First-principles data

According to PET-OMat-S (machine-learned potential), Hf2LiIn (P4/mmm) has a softest optical mode frequency at q = 0 (negative if unstable) of 87.06 cm⁻¹.

According to LDA, Be2Pb3S3Se2 (R-3m, rhombohedral) (remark: doubtful: it includes the strain energy of another functional's geometry) has a ΔEf of -0.42 eV/atom.

At the PBE0 level, MgCd2Zn4O7 (Cm, monoclinic) shows a V/N of 10.7 Å^3/atom.

At the SevenNet-0 (machine-learned potential) level, Ta5Pt2 (I4/mmm, tetragonal) shows a softest optical mode frequency at q = 0 (negative if unstable) of 41.65 cm⁻¹.

According to HSEsol, AlB2PAs2 (Imm2, orthorhombic) has a computed bandgap energy of 1.27 eV.

According to HISS, V2Pt (Fmmm, orthorhombic) (on the lattice of V2Ni) (remark: without LO-TO splitting) has a highest phonon wavenumber at q = 0 (without LO–TO splitting) of 401 cm⁻¹.

According to r2SCAN, MgCdPd3Si (R3m, rhombohedral) (-1.6% uniaxial strain along [1-100]) has a V/N of 16.1 Å^3/atom.

According to PBEsol, FeMnPt3Ni4 (Imm2, orthorhombic) has a D(E) averaged from about 0.4 eV below to about 0.4 eV above EF of 1.179 states/eV per atom, a spin polarization near the Fermi level of -0.43 %, a Hill-averaged shear modulus GH of 97.82 GPa, a Young's modulus (Voigt–Reuss–Hill average) of 255.4 GPa, a largest normal-mode wavenumber at the simulation cell's Brillouin-zone center of 277.2 cm⁻¹ and a highest spin magnetic moment among all atomic sites of 3.210 μ_B.

According to PBEsol, Si6CSn2Ge3 (C2) has a V/N of 20.5 Å^3/atom.

According to MACE-MPA-0 (machine-learned potential), Zr5Zn (P-62m, hexagonal) (+0.75% shear strain between [1-100] and [11-20]) (remark: without LO-TO splitting) has a highest phonon wavenumber at q = 0 (without LO–TO splitting) of 153 cm⁻¹.

According to OFR2, RbCdSbCl6 (P312, trigonal) (remark: doubtful) has an average electron effective mass of 1.15 m0.

According to HSE06, K2ZrTaO6 (Fm-3m, cubic) has a ΔEf of -2.56 eV/atom.

According to HSE06, BeZnPbTe3 (Cc, monoclinic) (remark: without LO-TO splitting) has a highest phonon wavenumber at q = 0 (without LO–TO splitting) of 449 cm⁻¹.

According to LDA, ScAg5 (F-43m) has a D(E) averaged from about 0.2 eV below to about 0.2 eV above EF of 0.581 states/eV per atom.

According to r2SCAN, Al2B3N5 (R3m, rhombohedral) (at 10 GPa) (remark: without LO-TO splitting) has a highest phonon wavenumber at q = 0 (without LO–TO splitting) of 1258 cm⁻¹.

At the r2SCAN level, Mg2CdO3 (P-3m1, trigonal) (remark: without LO-TO splitting) shows a highest phonon wavenumber at q = 0 (without LO–TO splitting) of 603 cm⁻¹.

At the HSE06 level, Ni3Se4O2 (R3, rhombohedral) (remark: doubtful) shows a computed bandgap energy of 0.78 eV.

According to WC, Zr3C2Si (P63/mmc, hexagonal) has a D(E) averaged from about 0.4 eV below to about 0.4 eV above EF of 0.279 states/eV per atom.

As measured, unstrained CdS (P63mc) has a = 4.137, c = 6.716 Å (300 K) and a density of 4.82 g/cm³ (300 K). At the r2SCAN level, wurtzite CdS (P63mc, hexagonal) (+3% uniaxial strain along [0001]) shows a cell parameter a of 4.128 Å, a cell length c of 6.977 Å, a density of 4.661 g/cm³, a mean nearest-neighbour (NN) spacing of 2.554 Å, a shortest S–X distance (X in the first shell) of 2.554 Å and a largest S–ligand distance in the first coordination shell of 2.570 Å.

According to HSE06, ordered Sc0.5Al0.5N (P-4m2, tetragonal) (+2% biaxial strain in the (001) plane, other dimensions held) has a computed bandgap energy of 3.34 eV.

At the r2SCAN level, ScZr2NbO8 (I-4, tetragonal) shows a computed lowest direct bandgap of 3.939 eV.

According to r2SCAN, ordered Ga0.5Al0.5Sb (Pmm2, orthorhombic) has a compression modulus of 55 GPa.

According to PET-OMat-S (machine-learned potential), Rh5Au (P4/mmm, tetragonal) (on the lattice of Pt5Au) has a softest optical mode frequency at q = 0 (negative if unstable) of 52.77 cm⁻¹.

According to PET-OMat-S (machine-learned potential), NaLi2LaP2 (P-3m1, trigonal) has a compression modulus of 50 GPa.

At the MS0 level, FrInTe2 (P63/mmc, hexagonal) shows a ΔEf of -0.60 eV/atom.

At the HSE12 level, YAgSe2 (C2/m, monoclinic) (+1% biaxial strain in the (010) plane, other dimensions held) shows a computed lowest direct bandgap of 3.002 eV.

According to PBEsol, Ba2AgCuTe2F2 (P-4m2, tetragonal) (at 4 GPa) has a softest optical mode frequency at q = 0 (negative if unstable) of 14.49 cm⁻¹.

According to PET-OMat-S (machine-learned potential), C7Ge4Si (P3m1, trigonal) has a softest optical mode frequency at q = 0 (negative if unstable) of 53.97 cm⁻¹.

At the v2-sregTM level, Ag5Al (P4/mmm, tetragonal) (-1.5% uniaxial strain along [100]) shows a D(E) averaged from about 0.2 eV below to about 0.2 eV above EF of 0.286 states/eV per atom.

According to r2SCAN+D3(BJ), Ca2PbBr6 (C2/m) (+2.4% biaxial strain in the (001) plane) has a V/N of 34.5 Å^3/atom.

According to r2SCAN, SrSnO3 (Cmcm, orthorhombic) (-0.8% uniaxial strain along [100]) (remark: without LO-TO splitting) has a highest phonon wavenumber at q = 0 (without LO–TO splitting) of 681 cm⁻¹.

According to PBEsol, Ti2H (C2/m, monoclinic) (remark: doubtful: it relaxed to a cell whose proportions differ from the given one's by over 8%) has a resistivity–mean free path product in the basal plane of 5.839 10⁻¹⁶ Ω m² and a (ρλ)_c of 5.399 10⁻¹⁶ Ω m².